Simulation summary

zinc blende CSi, substitutional Zn impurity at the C site, q = +4, Zn relaxed off-site to a vacancy–interstitial-like geometry, no electron–phonon scattering, defect density 1e20 cm⁻³
functional: PBEsol (partly with r2SCAN force constants) + T-matrix and Boltzmann transport
remark: the same calculation in r2SCAN missed its lab check on dopants that give free carriers; the defect's scattering is probably a little low; may not be converged in the phonon mesh; from a small supercell, whose images affect the defect strongly
phonon thermal conductivity at room temperature with mean free paths limited to 20 nm by boundary scattering: 25.9 W m⁻¹ K⁻¹
phonon thermal conductivity at room temperature with mean free paths limited to 100 nm by boundary scattering: 48.8 W m⁻¹ K⁻¹
phonon thermal conductivity at room temperature with mean free paths limited to 1000 nm by boundary scattering: 70.7 W m⁻¹ K⁻¹